Simulation summary

formula; symmetry; functional; remark; Sc3Pt2Al–Sc3Pt2Ga mixing energy (Immm endmembers as reference) [meV per atom]
Sc6Pt4AlGa; C2/m; optB88-vdW; doubtful: it includes the strain energy of another functional's geometry; 0.762